Simulation summary

formula, symmetry, system, functional, remark, isotropic ⁷³Ge hyperfine coupling a [MHz], axial ⁷³Ge hyperfine coupling b (A∥ = a + 2b) [MHz]
diamond-cubic Ge, Fd-3m, "Sn on Ge's site next to interstitial H, at the measured lattice, charge 0, spin 1/2, about C3v symmetry, nucleus: Ge with 4 Ge at 2.45 Å, 6.26 Å from the atom with the most spin, mean of 3 alike", r²SCAN on HSE06 geometries, this charge is never the stable one; sensitive to the k-mesh; the isotropic part lacks core polarization, -5.78, -0.70